We ran DFT (r2SCAN) on O at an interstitial site (O$_{i}$) in NbTi$_{5}$C$_{4}$ (C2/m) and found that its single-atom oxygen binding energy in the host is 6.25 eV, its relaxation volume of one O interstitial is -0.6 Å3 and its ΔM$_{tot}$ of the cell on adding one O atom is -1.71 μB.
When O at an interstitial site (O$_{i}$) in Nb$_{14}$S$_{5}$ (Pnma) is calculated with DFT (r2SCAN), the single-atom oxygen binding energy in the host is 3.28 eV, the relaxation volume of one O interstitial is 4.3 Å3 and the ΔM$_{tot}$ of the cell on adding one O atom is 0.00 μB.
When O at an interstitial site (O$_{i}$) in In$_{9}$Ag$_{17}$ (Cm) is calculated with DFT (r2SCAN), the single-atom oxygen binding energy in the host is 1.69 eV, the relaxation volume of one O interstitial is 8.8 Å3 and the ΔM$_{tot}$ of the cell on adding one O atom is 0.00 μB.
When interstitial O in Zr2TiN (Immm) is calculated with DFT (r2SCAN), the single-atom oxygen binding energy in the host is 5.52 eV, the relaxation volume of one O interstitial is 0.1 Å3 and the ΔM$_{tot}$ of the cell on adding one O atom is 0.00 μB.
When O at an interstitial site (O$_{i}$) in AlTcTi$_{2}$ (Fm$\bar{3}$m) is calculated with DFT (r2SCAN), the single-atom oxygen binding energy in the host is 3.96 eV, the relaxation volume of one O interstitial is 5.3 Å3 and the ΔM$_{tot}$ of the cell on adding one O atom is 0.00 μB.
We ran DFT (r2SCAN) on interstitial O in Zr3Cu3O (Fd-3m) and found that its single-atom oxygen binding energy in the host is 5.64 eV, its relaxation volume of one O interstitial is 1.8 Å3 and its ΔM$_{tot}$ of the cell on adding one O atom is 0.00 μB.
When O at an interstitial site (O$_{i}$) in Pt$_{7}$Ni$_{5}$ (C2/m) is calculated with DFT (r2SCAN), the single-atom oxygen binding energy in the host is 0.33 eV, the relaxation volume of one O interstitial is 11.4 Å3 and the ΔM$_{tot}$ of the cell on adding one O atom is 0.75 μB.
When O at an interstitial site (O$_{i}$) in WC-type vanadium(III) nitride is calculated with DFT (PBEsol), the single-atom oxygen binding energy in the host is -2.24 eV, the relaxation volume of one O interstitial is 10.2 Å3 and the ΔM$_{tot}$ of the cell on adding one O atom is 0.00 μB.